MoW2S3Se3, freestanding sheet by DFT (PBE) => electron effective mass m* 0.43 m_e